| compound | space group | case | method | remark | result |
|---|---|---|---|---|---|
| Si3C2Sn | P3m1 | - | HSE06 | - | elastic Debye temperature 618.4 K |
| Mg2LuSbO6 | R3 | - | PBEsol | - | bulk modulus 154 GPa |
| Sc2CrNi9 | P4/mmm | - | PBEsol | - | magnetic moment 0.06 μB/atom |
| CsK2MnSe4 | I-42m | collinear up-up-down state | MS1 | - | theoretical band gap 1.36 eV |
| NiFeCo6 | Cmmm | - | PBEsol | - | formation energy 0.02 eV/atom |
| CdTiSi2O7 | C2 | at the lattice parameters of CdZrSi2O7 | GW (G0W0@HSE06) | - | theoretical band gap 5.16 eV |
| Zn2SbMn3O8 | R-3m | - | PET-OMat-S (machine-learned potential) | not the ground state; without LO-TO splitting | highest zone-center phonon 592 cm-1 |
| H4NiO2I2 | Pmna | at a pressure of 2.5 GPa | revM06 | - | magnetic moment 0.22 μB/atom |